Simulation summary

We ran HSE06 on CuInAlGa3O8 (space group R3m) (remark: doubtful: it includes the strain energy of another functional's geometry) and found that its mixing energy relative to CuInAl4O8 and CuInGa4O8 in the F-43m structure is 3.664 meV atom⁻¹.